First-principles data

Calculations on tantalum(IV) carbide (Fm-3m, no. 225) with RPBE on rescaled r2SCAN geometries (remark: not checked against measurements) yield a bulk ballistic conductance per area at 300 K (along [10-1]) of 1.06 ×10¹⁵ S/m².